First-principles data

According to PBE+rVV10L, Pb4SnSe3Te2 (space group No. 160) has a calculated band gap of 0.40 eV.